We ran PBEsol ΔSCF on r2SCAN+rVV10 geometries on an N atom (in a molecule with no bond to the surface; bonded to 2 C and Hf; one of 3 alike) of intact adsorbed HfCp(NMe2)3 on CH3-terminated amorphous SiO2 (4.1 Si-CH3 nm⁻²) (coverage 0.69 per nm²) (remark: not checked against measurements; one small patch, and a learned potential made the glass) and found that its N 1s core-level shift (CLS) from the N site with 2 C and one Hf as bonded neighbors in gas-phase Hf(C5H5)(NMe2)3 is -0.88 eV.